| crystal | case | theory | H–W–H interatomic angle [degrees] |
|---|---|---|---|
| gaseous WH2F3⁺ | singlet, cation of: trifluorodihydridotungsten | ωB97X-D3(BJ) | 122 |